First-principles data

## O dangling bond (single Si back-bond) near SiO2 on Si(110), model no. 2, 3.6 Å into the a-SiO2 from interface 2
HSE results
remark: one site in one model
total spin magnetisation in charge state -1: 0.00 μB
distance from the O atom to its nearest bonded neighbor, Si, in the -1 charge state: 1.529 Å
IAO charge of the O atom, charge state -1: -1.02 e

## interstitial-type O defect near the boundary of non-crystalline HfO2 on non-crystalline In3GaZn2O8, in amorphous HfO2, 5.9 Å away from interface 1, relaxed coordination 2 × Hf + 1 × O in charge state +2 and 3 × Hf in charge state -2
HSE results
remark: one site in one model
total spin magnetisation in charge state +1: 1 μB
distance from the O atom to its nearest bonded neighbor, Hf, in the +1 charge state: 2.096 Å
IAO charge of the O atom, charge state +1: -0.65 e
largest Hirshfeld atomic magnetic moment, on O, in charge state +1: 0.55 μB

## Ga dangling bond (backed by three N) with Ge in place of the Ga near the interface of Al2SiO5 on GaN(0001), Ga-face GaN(0001)/Al2SiO5, interface no. 1, 0.8 Å on the GaN side
HSE results
remark: one site in one model
total spin magnetisation in charge state 0: 0.00 μB
distance from the Ge atom to its nearest bonded neighbor, N, in the 0 charge state: 2.022 Å
IAO charge of the Ge atom, charge state 0: 0.67 e

## C_Se in free-standing monolayer 2H-WSe2 under 2% biaxial compressive strain
HSE results
remark: such sites, shapes and spins missed their lab check
total magnetic moment (spin only) in charge state -2: 0.0 μB
d_min(C–W) in charge state -2: 2.00 Å
q_Bader(C), charge state -2: -1.21 e

## extra Al atom in amorphous SiOₓ with x = 1.5, charge state +2, averaged over the lowest-energy site in each cell
r²SCAN results
remark: the glass is a bond-switching model; charge or spin leaves the guest in some cells
total magnetic moment: 1 μB

## Hf replacing Ga, plus added H, near the interface of an amorphous Al2O3 layer on amorphous InGaZnO4, 3.8 Å into the a-InGaZnO4 from interface 1
HSE results
remark: one site in one model
total spin magnetisation in charge state +2: 0.00 μB

## Sn-for-Ga substitution with extra H near the interface of a-SiO2 capping a-InGaZnO4 (model 2), 2.5 Å into the a-InGaZnO4 from interface 1
HSE results
remark: one site in one model
total spin magnetisation in charge state +2: 0.00 μB

## C_Si defect near the polar-face SiO2/4H-SiC interface, z = 3.2 Å on the 4H-SiC side of interface 1 (Si-face (0001) 4H-SiC against SiO2), bonded to 4 C atoms
HSE results
remark: one site in one model
total spin magnetisation in charge state -1: 1 μB
nearest-neighbour distance of the C atom (C–C), q = -1: 1.572 Å
IAO charge of the C atom, charge state -1: -0.74 e
largest Hirshfeld atomic magnetic moment, on C, in charge state -1: 0.49 μB